Relaxed structures from a DFT study of interstitial Ge near the interface of HfO2/SiO2 on Si0.75Ge0.25(001) strained to Si

They can include metastable forms and reference structures, such as a clean host or a free molecule. Learned potentials proposed many of the starting structures, and made any amorphous part.

A periodic cell (Ge23H4Hf33O130Si100, charge -1, net moment 1 μB), relaxed in r2SCAN:
290
Lattice="10.8885 0 0 0 10.8885 0 1.0626 -0.3853 38.1647" pbc="T T T"
O 2.877 2.76 0.002
O 8.31 8.168 0.058
Si 4.056 3.887 0.19
Si 9.49 9.289 0.176
Si 1.617 1.765 0.299
Si 1.996 7.065 0.299
Si 4.073 9.393 0.262
Si 7.219 7.008 0.377
Si 7.517 1.825 0.483
Si 9.162 3.593 0.48
Ge 2.835 0.071 1.513
Si 0.235 8.15 1.488
Si 8.552 0.073 1.608
Si 5.694 2.828 1.573
Si 3.069 5.5 1.625
Ge 5.602 8.196 1.607
Ge 0.101 2.775 1.743
Ge 8.317 5.424 1.712
Si 4.297 1.433 2.874
Si 1.513 9.544 2.933
Ge 7.061 9.626 2.923
Ge 1.562 4.22 3.015
Si 9.809 6.803 2.97
Si 6.937 4.125 3.122
Si 4.355 6.8 3.068
Si 9.798 1.318 3.158
Si 5.758 0.216 4.212
Si 2.842 8.12 4.247
Ge 2.948 2.736 4.363
Si 8.423 2.792 4.405
Si 0.182 5.502 4.448
Ge 8.404 8.181 4.356
Si 0.266 -0.042 4.461
Si 5.649 5.482 4.507
Si 7.073 1.471 5.709
Si 1.548 6.832 5.737
Si 1.601 1.353 5.801
Si 4.268 4.11 5.793
Si 9.758 4.115 5.822
Si 7.041 6.832 5.818
Si 9.753 9.532 5.785
Si 3.456 8.675 6.405
Ge 5.195 10.46 6.404
Ge 8.382 0.031 7.133
Ge 5.632 2.737 7.146
Si 0.23 2.721 7.181
Ge 2.896 5.461 7.164
Si 8.4 5.485 7.195
Si 5.68 8.118 7.25
Ge 11.059 8.142 7.177
Si 2.903 0.042 7.25
Si 4.29 1.398 8.608
Si 9.743 1.373 8.563
Si 1.556 4.095 8.584
Ge 6.978 4.145 8.582
Si 4.294 6.776 8.594
Si 9.713 6.815 8.631
Si 7.034 9.546 8.577
Ge 1.495 9.566 8.624
Si 5.69 0.033 9.939
Si 10.983 0.015 10.003
Ge 8.347 2.707 9.965
Si 2.958 2.815 9.962
Si 5.611 5.451 10.023
Si 11.095 5.452 9.962
Ge 2.951 8.171 9.984
Si 8.376 8.198 9.996
Si 1.554 1.401 11.172
Si 9.699 4.116 11.3
Si 6.982 6.838 11.322
Si 4.373 9.566 11.305
Si 6.991 1.339 11.419
Si 4.303 4.107 11.436
Si 1.556 6.806 11.361
Si 9.677 9.545 11.434
Ge 2.959 0.103 12.54
Ge 11.053 2.667 12.575
Ge 8.334 5.479 12.716
Si 11.099 8.182 12.728
Si 8.312 -0.02 12.85
Si 5.657 2.714 12.808
Si 2.969 5.541 12.75
Ge 5.676 8.199 12.78
Ge 1.552 4.077 13.926
Si 1.651 9.593 13.918
Si 4.285 1.318 14.122
Si 9.762 1.324 14.097
Si 9.739 6.848 14.114
Si 6.985 4.102 14.183
Si 4.229 6.919 14.221
Ge 7.013 9.532 14.399
Si 0.541 0.178 15.33
Si 2.631 2.496 15.257
Si 8.71 2.977 15.347
Si 10.911 5.214 15.274
Si 3.255 8.765 15.4
Si 5.838 5.757 15.464
Si 5.036 10.411 15.464
Si 8.237 7.832 15.648
O 1.559 1.378 15.796
O 9.812 4.104 15.86
O 7.058 6.742 15.938
H 0.788 5.825 16.383
O 3.071 3.299 16.606
O 8.159 2.203 16.687
O 11.176 10.243 16.741
H 5.273 -0.041 16.872
O 5.109 5.391 16.886
O 2.456 8.626 16.87
O 8.886 8.077 17.153
Si 1.259 9.353 17.705
Si 2.591 3.376 18.141
O 6.463 3.544 18.115
Si 7.851 2.714 18.183
O 10.018 5.904 18.195
O 1.062 3.962 18.26
Si 5.3 4.653 18.294
Si 9.771 7.495 18.381
O 11.201 8.25 18.425
O 9.218 3.456 18.696
O 2.688 1.901 18.775
O 3.815 4.223 18.825
Si 10.496 4.48 18.822
O 1.949 10.255 18.866
O 7.454 1.483 19.132
O 5.929 5.593 19.464
Si 2.059 0.751 19.695
O 8.983 7.729 19.816
O 0.559 1.279 20.062
O 6.665 10.059 20.151
Si 7.529 0.536 20.418
O 10.729 4.728 20.398
O 9.123 0.242 20.62
Si 6.376 5.186 20.966
O 2.917 0.56 21.051
Si 10.385 1.026 21.224
O 7.821 4.531 21.245
Si 9.185 7.983 21.402
Hf 5.993 8.787 21.472
O 5.277 4.149 21.599
O 6.374 6.653 21.684
O 7.067 1.204 21.809
O 3.241 5.748 21.825
O 10.351 8.948 21.767
Hf 9.707 4.455 21.99
O 10.021 2.407 22.073
O 4.14 8.221 22.051
O 7.844 8.561 22.233
O 2.841 3.132 22.33
Si 3.879 4.355 22.349
O 9.317 6.573 22.259
O 1.54 7.688 22.314
O 11.045 0.274 22.503
Si 3.003 7.175 22.532
O 5.385 10.265 22.736
Hf 3.139 1.022 22.953
O 11.283 4.805 23.31
Hf 0.685 9.227 23.291
Hf 7.572 6.624 23.5
O 2.578 9.942 23.457
Hf 6.571 0.838 23.693
O 4.897 1.949 23.742
O 1.582 1.804 23.9
O 3.831 4.589 24.009
O 6.46 4.994 23.978
Hf 10.427 1.529 24.122
O 8.85 4.854 24.12
O 8.4 1.969 24.169
O 3.336 7.194 24.207
O 5.87 7.602 24.209
Hf 1.837 3.818 24.332
Hf 4.432 9.18 24.284
O 11.455 7.818 24.823
Hf 10.422 6.024 24.892
O 10.624 10.587 24.893
O 8.723 7.446 24.951
O 6.213 10.135 25.049
Hf 5.03 5.909 25.142
O 3.711 0.327 25.215
Hf 7.494 3.594 25.169
O 10.991 3.065 25.418
O 1.372 5.47 25.627
O 6.572 1.658 25.705
Hf 4.534 2.187 25.877
O 2.71 3 26.057
O 5.58 3.999 26.089
Hf 2.15 7.306 26.168
O 3.709 8.762 26.188
O 6.695 6.257 26.478
O 3.753 6.011 26.665
O 8.591 9.76 26.681
O 9.783 5.985 26.767
Hf 6.806 -0.256 26.914
Hf 8.289 7.576 26.942
Hf 10.511 10.405 26.948
O 1.447 0.762 26.999
O 1.274 9.109 27.024
O 7.991 3.747 27.059
Hf 3.011 10.462 27.06
O 9.915 1.439 27.183
Hf 0.933 2.702 27.314
O 4.686 0.876 27.506
O 6.482 8.802 27.707
Hf 6.505 4.903 28.048
O 1.944 6.896 28.227
O 9.966 7.939 28.172
O 7.262 1.121 28.345
O 10.384 3.901 28.351
Hf 8.872 2.483 28.53
O 2.234 3.782 28.47
O 4.898 3.658 28.608
Hf 3.375 5.46 28.65
O 8.016 6.164 28.702
Hf 9.949 5.841 28.905
O 5.22 6.376 29.002
O 2.763 9.714 29.021
O 10.611 10.324 29.028
Hf 0.827 8.501 29.132
Hf 5.593 1.87 29.356
O 0.918 1.855 29.491
Hf 5.758 8.317 29.541
O 7.296 3.46 29.551
O 5.408 10.475 29.81
O 3.722 1.496 30.038
O 11.067 6.921 30.259
O 9.276 1.873 30.422
Hf 2.35 2.957 30.35
O 2.898 5.098 30.532
O 7.379 8.2 30.51
Hf 10.894 0.479 30.739
Hf 3.605 10.353 30.673
O 9.533 4.661 30.872
O 4.392 8.458 31.032
O 0.907 9.349 31.037
O 5.842 2.497 31.378
Hf 7.923 3.235 31.546
O 1.941 0.843 31.741
O 1.043 3.671 31.796
Si 10.567 4.491 32.095
Si 7.706 8.392 32.082
O 3.49 3.363 32.215
O 7.061 4.925 32.198
O 9.165 7.825 32.34
Hf 11.159 7.854 32.294
O 9.871 0.089 32.425
O 2.385 7.197 32.405
O 7.459 9.938 32.457
Hf 2.505 5.168 32.614
Si 4.825 2.587 32.655
O 7.789 1.69 32.762
O 11.228 5.797 32.766
O 3.2 9.823 32.842
O 6.488 7.58 32.889
O 4.257 1.096 33.008
Si 8.397 0.237 33.072
Si 2.74 0.463 33.133
O 4.715 5.931 33.077
Hf 4.044 7.937 33.113
O 9.731 3.577 33.182
Si 6.365 5.926 33.224
O 5.441 3.31 33.976
O 11.192 8.724 34.065
O 1.912 0.773 34.443
O 2.439 5.18 34.568
O 7.183 5.829 34.628
O 8.246 0.06 34.691
Si 9.964 3.429 34.853
O 3.408 7.59 34.959
O 11.495 2.881 35.164
O 3.475 2.544 35.427
O 8.768 2.505 35.38
O 9.634 4.914 35.377
O 9.253 7.469 35.353
Si 5.102 2.801 35.512
Si 10.751 8.137 35.5
O 6.178 1.564 35.647
Si 1.945 1.964 35.56
Si 8.485 6.06 35.591
Si 2.429 6.43 35.596
Si 7.79 1.238 35.706
O 11.805 6.958 35.835
O 5.436 3.819 36.736
O 10.833 9.214 36.734
O 1.852 1.283 37.018
O 2.826 5.863 37.062
O 7.875 5.983 37.086
O 8.127 0.78 37.201
H 5.777 9.569 37.206
H 10.706 3.633 37.313
O 4.021 7.904 37.953

A periodic cell (Ge23H4Hf33O130Si100, charge +2), relaxed in HSE06:
290
Lattice="10.8885 0 0 0 10.8885 0 1.0626 -0.3853 38.1647" pbc="T T T"
O 2.842 2.766 0.147
Si 4.051 3.856 0.206
O 8.309 8.146 0.185
Si 9.483 9.266 0.178
Si 4.065 9.402 0.241
Si 1.594 1.745 0.315
Si 1.998 7.052 0.255
Si 7.205 6.983 0.379
Si 7.503 1.8 0.459
Si 9.143 3.569 0.466
Ge 2.824 0.056 1.525
Si 0.244 8.117 1.467
Si 8.514 0.052 1.605
Si 5.683 2.776 1.593
Si 3.079 5.511 1.613
Ge 5.586 8.198 1.592
Ge 8.309 5.388 1.71
Ge 0.058 2.746 1.751
Si 4.317 1.353 2.907
Si 9.808 6.789 2.941
Si 1.526 9.491 2.924
Ge 7.019 9.618 2.942
Ge 1.533 4.241 2.957
Si 9.741 1.298 3.148
Si 6.932 4.082 3.105
Si 4.328 6.832 3.069
Ge 2.926 2.74 4.28
Ge 8.4 8.162 4.322
Si 5.613 0.031 4.359
Si 8.343 2.715 4.416
Si 0.187 5.508 4.423
Si 5.728 5.556 4.427
Si 2.909 8.2 4.351
Si 0.192 10.764 4.381
Si 1.497 1.278 5.719
Si 6.991 1.34 5.725
Si 4.345 4.197 5.689
Si 1.541 6.872 5.725
Si 4.297 9.53 5.749
Si 9.712 4.11 5.765
Si 7.063 6.856 5.835
Si 9.723 9.5 5.779
Ge 8.355 -0.001 7.139
Si 2.958 -0.024 7.169
Ge 5.706 2.73 7.151
Si 11.026 2.727 7.163
Ge 2.945 2.753 7.16
Si 8.411 5.482 7.176
Ge 2.905 5.565 7.168
Ge 11.065 8.147 7.174
Si 5.659 8.199 7.169
Si 9.713 1.358 8.557
Si 1.462 4.176 8.624
Ge 7.02 4.156 8.591
Si 4.337 6.844 8.583
Si 9.707 6.818 8.612
Si 7.021 9.523 8.57
Ge 1.547 9.555 8.578
Si 4.358 1.304 8.659
Si 11.02 -0.001 9.935
Si 5.757 -0.03 10.012
Ge 8.356 2.701 9.984
Si 2.941 2.8 9.971
Si 5.629 5.482 9.98
Si 11.029 5.517 10.035
Ge 2.961 8.183 9.986
Si 8.355 8.187 9.966
Si 1.533 1.383 11.161
Si 9.684 4.113 11.334
Si 6.985 6.838 11.318
Si 4.37 9.553 11.333
Si 7.012 1.352 11.447
Si 4.319 4.131 11.401
Si 1.565 6.828 11.372
Si 9.686 9.543 11.379
Ge 2.962 0.115 12.534
Ge 11.053 2.661 12.578
Si 2.974 5.545 12.736
Ge 8.318 5.481 12.733
Si 11.088 8.191 12.713
Si 8.338 -0.029 12.833
Si 5.656 2.732 12.798
Ge 5.687 8.189 12.789
Ge 1.561 4.08 13.905
Si 1.643 9.602 13.893
Si 4.282 1.333 14.108
Si 9.765 1.315 14.093
Si 9.737 6.855 14.103
Si 6.971 4.104 14.194
Si 4.234 6.915 14.217
Ge 7.033 9.524 14.385
Si 0.542 0.173 15.322
Si 2.634 2.51 15.259
Si 8.698 2.961 15.345
Si 10.91 5.215 15.255
Si 3.251 8.773 15.374
Si 5.048 10.418 15.425
Si 5.827 5.756 15.486
O 1.558 1.38 15.722
Si 8.252 7.831 15.661
O 9.803 4.101 15.77
O 7.059 6.75 15.87
H 0.796 5.819 16.354
O 3.045 3.316 16.588
O 8.163 2.181 16.661
O 11.19 10.235 16.706
H 5.292 -0.034 16.826
O 2.464 8.646 16.821
O 5.101 5.418 16.888
O 8.901 8.07 17.133
Si 1.273 9.359 17.701
O 6.46 3.545 18.003
Si 2.575 3.382 18.144
O 10.037 5.907 18.146
Si 7.842 2.714 18.169
O 1.055 3.981 18.228
Si 5.308 4.641 18.294
Si 9.788 7.488 18.385
O 11.218 8.241 18.372
O 9.21 3.477 18.618
O 2.66 1.896 18.73
O 3.818 4.212 18.792
Si 10.489 4.488 18.82
O 1.969 10.268 18.826
O 7.427 1.505 19.119
O 5.956 5.554 19.449
Si 2.059 0.755 19.693
O 9.006 7.732 19.794
O 11.442 1.254 20.042
O 6.654 10.067 20.12
Si 7.517 0.536 20.406
O 10.701 4.725 20.38
O 9.116 0.26 20.567
O 2.929 0.574 21.024
Si 6.379 5.182 20.977
Si 10.373 1.022 21.208
O 7.816 4.519 21.236
Si 9.187 7.982 21.396
Hf 5.986 8.798 21.464
O 5.266 4.159 21.589
O 6.376 6.658 21.659
O 10.358 8.938 21.748
O 7.068 1.194 21.796
O 3.237 5.754 21.822
O 10.019 2.407 22.044
Hf 9.696 4.453 22.004
O 4.144 8.221 22.022
O 9.303 6.568 22.232
O 7.845 8.562 22.203
O 2.847 3.14 22.325
O 1.549 7.702 22.299
Si 3.876 4.366 22.353
O 11.016 0.268 22.487
Si 3.008 7.185 22.523
O 5.394 10.261 22.734
Hf 3.135 1.031 22.946
O 11.269 4.801 23.304
Hf 0.691 9.228 23.281
O 2.583 9.953 23.435
Hf 7.566 6.637 23.494
Hf 6.571 0.841 23.689
O 4.887 1.938 23.735
O 1.572 1.812 23.87
O 3.829 4.599 24.005
O 6.461 5.007 23.979
Hf 10.425 1.534 24.107
O 8.845 4.858 24.098
O 8.396 1.981 24.156
O 3.34 7.209 24.195
O 5.868 7.607 24.199
Hf 1.834 3.824 24.33
Hf 4.43 9.19 24.285
O 11.454 7.82 24.81
Hf 10.417 6.026 24.886
O 8.723 7.435 24.942
O 10.632 10.603 24.887
O 6.209 10.147 25.049
Hf 5.03 5.913 25.143
O 3.7 0.328 25.215
Hf 7.488 3.602 25.17
O 10.994 3.06 25.409
O 1.367 5.476 25.611
O 6.567 1.669 25.688
Hf 4.529 2.187 25.866
O 2.702 2.999 26.043
O 5.574 4.003 26.086
Hf 2.145 7.31 26.16
O 3.698 8.768 26.18
O 6.69 6.258 26.48
O 3.744 6.021 26.662
O 8.6 9.757 26.674
O 9.777 5.983 26.761
Hf 6.818 -0.259 26.91
Hf 8.291 7.572 26.938
Hf 10.518 10.419 26.938
O 1.446 0.766 27.012
O 1.269 9.111 27.023
O 7.975 3.741 27.067
Hf 3.008 10.465 27.06
O 9.92 1.447 27.192
Hf 0.924 2.703 27.305
O 4.679 0.889 27.502
O 6.503 8.803 27.714
Hf 6.499 4.907 28.048
O 1.924 6.885 28.218
O 9.965 7.918 28.175
O 7.251 1.122 28.338
O 10.376 3.898 28.359
Hf 8.861 2.484 28.527
O 2.231 3.77 28.473
O 4.896 3.662 28.619
Hf 3.365 5.457 28.637
O 8.015 6.157 28.701
Hf 9.947 5.844 28.891
O 5.205 6.381 28.999
O 2.76 9.698 29.019
O 10.612 10.314 29.021
Hf 0.823 8.498 29.12
Hf 5.584 1.866 29.345
O 0.912 1.852 29.52
Hf 5.766 8.315 29.539
O 7.283 3.447 29.562
O 5.389 10.456 29.793
O 3.725 1.488 30.062
Hf 2.35 2.952 30.348
O 11.051 6.926 30.271
O 9.251 1.851 30.424
O 2.884 5.094 30.528
O 7.376 8.201 30.53
Hf 10.882 0.47 30.728
Hf 3.596 10.343 30.664
O 9.531 4.622 30.917
O 0.905 9.343 31.032
O 4.406 8.459 31.051
O 5.853 2.465 31.401
Hf 7.92 3.215 31.539
O 1.942 0.827 31.762
O 1.063 3.669 31.817
Si 10.581 4.474 32.119
Si 7.709 8.398 32.092
O 3.509 3.374 32.212
O 7.073 4.899 32.243
Hf 11.153 7.842 32.267
O 9.878 0.076 32.433
O 2.393 7.198 32.416
O 9.166 7.841 32.37
O 7.455 9.941 32.478
Hf 2.51 5.172 32.589
Si 4.824 2.581 32.658
O 7.818 1.699 32.814
O 11.235 5.792 32.769
O 6.505 7.575 32.91
O 3.223 9.825 32.86
Si 8.41 0.232 33.071
Si 2.744 0.455 33.141
O 4.245 1.117 33.069
O 4.731 5.935 33.099
Hf 4.059 7.937 33.094
O 9.786 3.562 33.242
Si 6.377 5.926 33.233
O 5.422 3.3 34.002
O 11.208 8.679 34.086
O 1.923 0.762 34.467
O 2.428 5.175 34.568
O 8.268 0.04 34.703
O 7.19 5.829 34.655
Si 9.987 3.409 34.883
O 3.43 7.591 34.977
O 11.508 2.863 35.26
O 9.278 7.436 35.427
O 3.488 2.51 35.526
O 8.81 2.477 35.452
Si 5.109 2.768 35.511
O 9.631 4.878 35.452
Si 10.776 8.105 35.506
Si 1.955 1.935 35.579
Si 8.492 6.035 35.598
Si 2.452 6.429 35.568
Si 7.807 1.22 35.689
O 6.198 1.552 35.669
O 11.848 6.97 35.924
O 5.441 3.754 36.786
O 10.811 9.188 36.767
O 2.872 5.842 37.049
O 1.862 1.24 37.054
O 7.868 5.974 37.11
O 8.098 0.752 37.214
H 5.766 9.596 37.201
H 10.743 3.64 37.341
O 4 7.925 37.987

A periodic cell (Ge23H4Hf33O130Si100, charge +2), relaxed in HSE06:
290
Lattice="10.8885 0 0 0 10.8885 0 1.0626 -0.3853 38.1647" pbc="T T T"
O 2.855 2.751 0.135
Si 4.049 3.856 0.202
O 8.287 8.168 0.181
Si 9.473 9.274 0.174
Si 1.595 1.745 0.31
Si 1.995 7.06 0.26
Si 4.066 9.4 0.258
Si 7.199 6.991 0.378
Si 7.499 1.804 0.466
Si 9.135 3.571 0.474
Ge 2.823 0.057 1.529
Si 0.233 8.131 1.466
Si 8.522 0.061 1.613
Si 5.681 2.779 1.595
Si 3.066 5.503 1.605
Ge 5.575 8.182 1.612
Ge 0.066 2.759 1.743
Ge 8.303 5.399 1.709
Si 4.281 1.39 2.914
Si 9.813 6.788 2.939
Si 1.492 9.524 2.929
Ge 7.031 9.605 2.937
Ge 1.552 4.222 2.971
Si 9.782 1.287 3.146
Si 6.905 4.113 3.103
Si 4.335 6.786 3.076
Si 5.611 0.043 4.321
Ge 2.918 2.74 4.333
Si 8.416 2.79 4.343
Si 2.842 8.135 4.282
Ge 8.4 8.15 4.323
Si 0.2 5.511 4.419
Si 5.646 5.475 4.501
Si 0.259 10.839 4.452
Si 7.053 1.455 5.667
Si 4.197 9.469 5.692
Si 9.759 9.49 5.741
Si 1.566 1.385 5.779
Si 4.224 4.127 5.752
Si 9.751 4.117 5.788
Si 1.551 6.844 5.758
Si 7.056 6.813 5.803
Ge 8.448 0.005 7.139
Si 2.886 0.043 7.171
Ge 5.656 0.032 7.175
Si 0.209 2.738 7.16
Ge 5.609 2.813 7.152
Ge 2.899 5.485 7.164
Si 8.412 5.475 7.173
Si 5.654 8.124 7.17
Ge 11.066 8.143 7.174
Si 9.759 1.396 8.566
Si 1.524 4.123 8.554
Ge 7.025 4.143 8.588
Si 4.301 6.801 8.577
Si 9.737 6.782 8.61
Ge 1.549 9.547 8.579
Si 7.084 9.455 8.636
Si 4.207 1.447 8.662
Si 11.034 0.002 9.942
Si 5.686 0.025 9.994
Ge 8.363 2.701 9.985
Si 2.881 2.872 9.986
Si 11.092 5.444 9.972
Si 5.628 5.471 9.977
Si 8.429 8.117 10.031
Ge 2.957 8.167 9.98
Si 1.54 1.393 11.171
Si 9.704 4.118 11.317
Si 6.977 6.816 11.334
Si 4.36 9.544 11.322
Si 7.008 1.353 11.435
Si 4.314 4.135 11.409
Si 1.555 6.801 11.351
Si 9.711 9.551 11.401
Ge 2.963 0.114 12.534
Ge 11.045 2.657 12.582
Ge 8.333 5.466 12.733
Si 2.973 5.551 12.739
Si 11.104 8.174 12.713
Si 8.329 -0.033 12.829
Si 5.653 2.731 12.796
Ge 5.687 8.193 12.785
Ge 1.561 4.077 13.903
Si 1.655 9.591 13.892
Si 4.285 1.329 14.109
Si 9.758 1.309 14.092
Si 9.743 6.849 14.103
Si 6.976 4.097 14.192
Si 4.235 6.919 14.218
Ge 7.033 9.521 14.386
Si 0.54 0.163 15.315
Si 2.632 2.505 15.256
Si 8.697 2.953 15.349
Si 10.912 5.207 15.258
Si 3.259 8.774 15.382
Si 5.054 10.419 15.431
Si 5.831 5.753 15.48
O 1.555 1.373 15.712
Si 8.256 7.826 15.659
O 9.804 4.093 15.772
O 7.063 6.745 15.865
H 0.795 5.811 16.358
O 3.04 3.308 16.587
O 8.162 2.175 16.667
O 11.191 10.227 16.701
H 5.309 -0.027 16.829
O 2.468 8.644 16.827
O 5.102 5.415 16.881
O 8.901 8.069 17.132
Si 1.272 9.357 17.701
O 6.46 3.547 18.001
Si 2.572 3.38 18.143
O 10.035 5.905 18.146
Si 7.84 2.713 18.172
O 1.053 3.98 18.229
Si 5.307 4.642 18.29
Si 9.787 7.486 18.385
O 11.217 8.239 18.372
O 9.209 3.475 18.621
O 2.659 1.896 18.734
O 3.817 4.213 18.787
Si 10.488 4.487 18.822
O 1.964 10.269 18.827
O 7.42 1.508 19.124
O 5.952 5.555 19.446
Si 2.055 0.755 19.695
O 9.004 7.732 19.793
O 11.438 1.256 20.043
O 6.649 10.067 20.121
Si 7.513 0.536 20.408
O 10.7 4.726 20.381
O 9.112 0.261 20.566
O 2.924 0.572 21.026
Si 6.375 5.184 20.974
Si 10.368 1.023 21.208
O 7.812 4.52 21.234
Si 9.183 7.982 21.395
Hf 5.981 8.798 21.465
O 5.262 4.161 21.587
O 6.371 6.659 21.658
O 10.353 8.939 21.748
O 7.065 1.193 21.799
O 3.232 5.755 21.823
O 10.014 2.408 22.044
Hf 9.692 4.454 22.004
O 4.139 8.221 22.022
O 9.299 6.569 22.231
O 7.841 8.562 22.202
O 2.843 3.141 22.325
O 1.544 7.703 22.299
Si 3.872 4.367 22.353
O 11.011 0.269 22.488
Si 3.003 7.186 22.523
O 5.389 10.262 22.735
Hf 3.131 1.032 22.947
O 11.264 4.802 23.304
Hf 0.686 9.229 23.281
O 2.578 9.954 23.436
Hf 7.562 6.638 23.493
Hf 6.566 0.842 23.691
O 4.883 1.94 23.736
O 1.567 1.814 23.87
O 3.825 4.599 24.005
O 6.456 5.009 23.979
Hf 10.42 1.536 24.107
O 8.841 4.859 24.097
O 8.391 1.983 24.157
O 3.336 7.21 24.195
O 5.864 7.609 24.197
Hf 1.829 3.825 24.33
Hf 4.425 9.191 24.285
O 11.449 7.821 24.81
Hf 10.413 6.027 24.886
O 8.718 7.436 24.941
O 10.627 10.605 24.887
Hf 5.025 5.915 25.143
O 6.203 10.148 25.05
O 3.695 0.33 25.215
Hf 7.483 3.604 25.17
O 10.989 3.062 25.409
O 1.362 5.478 25.611
O 6.562 1.67 25.689
Hf 4.525 2.189 25.866
O 2.698 3 26.044
O 5.57 4.005 26.086
Hf 2.14 7.311 26.161
O 3.693 8.77 26.18
O 6.685 6.26 26.48
O 3.74 6.022 26.663
O 8.595 9.758 26.674
O 9.772 5.984 26.761
Hf 6.813 -0.258 26.911
Hf 8.286 7.574 26.938
Hf 10.512 10.421 26.937
O 1.441 0.768 27.012
O 1.264 9.113 27.023
O 7.97 3.744 27.066
Hf 3.003 10.466 27.06
O 9.915 1.449 27.192
Hf 0.92 2.705 27.305
O 4.674 0.891 27.502
O 6.498 8.805 27.715
Hf 6.494 4.909 28.048
O 1.92 6.887 28.218
O 9.961 7.92 28.175
O 7.246 1.124 28.339
O 10.371 3.9 28.359
Hf 8.856 2.486 28.527
O 2.226 3.772 28.473
O 4.892 3.665 28.619
Hf 3.36 5.459 28.638
O 8.01 6.16 28.701
Hf 9.942 5.846 28.891
O 5.2 6.383 29
O 2.755 9.701 29.019
O 10.606 10.316 29.021
Hf 0.818 8.5 29.12
Hf 5.579 1.869 29.344
O 0.907 1.854 29.519
Hf 5.762 8.317 29.539
O 7.279 3.449 29.562
O 5.384 10.458 29.792
O 3.72 1.49 30.061
Hf 2.345 2.954 30.348
O 11.046 6.928 30.27
O 9.246 1.853 30.424
O 2.879 5.095 30.529
O 7.372 8.206 30.53
Hf 10.877 0.472 30.728
Hf 3.592 10.346 30.663
O 9.527 4.624 30.919
O 0.899 9.345 31.032
O 4.402 8.462 31.052
O 5.849 2.466 31.399
Hf 7.915 3.217 31.539
O 1.937 0.83 31.76
O 1.058 3.671 31.819
Si 10.577 4.476 32.121
Si 7.704 8.401 32.093
O 3.505 3.376 32.213
O 7.067 4.901 32.242
Hf 11.148 7.844 32.267
O 9.873 0.079 32.433
O 2.388 7.2 32.416
O 9.161 7.841 32.37
O 7.451 9.943 32.482
Hf 2.507 5.173 32.591
Si 4.821 2.582 32.657
O 7.814 1.702 32.814
O 11.231 5.795 32.769
O 6.499 7.577 32.909
O 3.216 9.827 32.859
Si 8.406 0.234 33.073
Si 2.739 0.458 33.139
O 4.24 1.117 33.066
O 4.725 5.937 33.1
Hf 4.053 7.94 33.094
O 9.781 3.566 33.244
Si 6.371 5.928 33.233
O 5.421 3.298 34.001
O 11.2 8.685 34.084
O 1.917 0.769 34.463
O 2.423 5.181 34.57
O 8.267 0.044 34.706
O 7.185 5.832 34.655
Si 9.983 3.414 34.885
O 3.423 7.596 34.977
O 11.505 2.869 35.261
O 9.271 7.441 35.425
O 3.485 2.514 35.523
O 8.807 2.48 35.454
Si 5.108 2.769 35.51
O 9.625 4.882 35.453
Si 10.768 8.111 35.503
Si 1.952 1.94 35.577
Si 8.486 6.04 35.598
Si 2.445 6.436 35.569
Si 7.806 1.222 35.694
O 6.196 1.553 35.673
O 11.839 6.976 35.921
O 5.44 3.758 36.782
O 10.803 9.195 36.764
O 1.861 1.241 37.05
O 2.86 5.853 37.052
O 7.86 5.982 37.11
O 8.1 0.754 37.218
H 5.789 9.589 37.227
H 10.72 3.64 37.342
O 4.002 7.928 37.989
